Compound; Space group; Functional; Computed electronic band gap [eV]
tetragonal Ga1 Na1 O4 Pb1; I-4; HSE; 2.9